Simulation summary

Task: estimate the r2SCANh result for Zn$_{15}$Mg$_8$BaS$_{24}$ (#1).
Answer: calculated electronic band gap 3.74 eV